borophosphosilicate glass with three B and two P to 14 Si (modelled as Si28B6P4O75), reaction Si-O + NH3 → Si-NH2 + H-O of one molecule with one Si-O bond, at one 1.64 Å bond picked as typical, with the attacked Si bonded to 4 O, and the leaving O to 2 Si at an angle of 128° to the bond | PBE0-D3(BJ) on r2SCAN+rVV10 geometries (remark: not checked against measurements; the glass is a bond-switching model; other bonds change too) | pre-reaction complex (PRC) formation energy from the free gas molecule and the empty glass host -0.98 eV